{"compound": "ordered Ba0.25Sr0.75AgAs0.5Sb0.5", "space_group": "Cm, monoclinic", "method": "r2SCAN meta-GGA", "mean distance from Ba to its 12 nearest neighbours [Å]": 3.523, "mean distance from Sr to its 12 nearest neighbours [Å]": 3.457}
{"compound": "Ba2CaTaO6", "space_group": "C2/m, monoclinic", "method": "r2SCAN meta-GGA", "mean distance from Ba to its 12 nearest neighbours [Å]": 3.020}